DFT results

Crystal, System, Functional, Remark, Arrhenius activation energy of the reaction from the adsorbed state at 400 °C [eV], log10[k(400 °C)/s⁻¹] for the adsorbed precursor state reacting, log10 of the back-reaction rate constant in s⁻¹ at 400 °C, "log10 of the site-normalized forward reaction rate in s⁻¹ at 400 °C, treating the reaction as irreversible"
bare Mo(110), "reaction MoO2Cl2 → MoO2Cl* + Cl* at a full inhibitor layer of 1-hexyne (bound by BuCCH → C6H9* + ½ H2; 5.9 per nm²), 1.54 nm² cell, gas at 10 Pa", transition-state theory on optB88-vdW//r²SCAN+rVV10, "not checked against measurements; from a constrained structure, not a true saddle; the inhibitors move aside, over an unknown barrier; the top may be a constrained point on the way into the layer; with estimated vibrations", 2.29, -5.3, 1.6, -14.7